First-principles data

HSE06@PBE predicts that a two-dimensional crystal of Bi2Se2Te (two monolayers in the same orientation, selenium above bismuth) has an ionization energy of 5.81 eV.

PBE+D3(BJ) gives a two-dimensional crystal of Ce2TeI2 (two monolayers in the same orientation, iodine above cerium) a work function of 3.79 eV.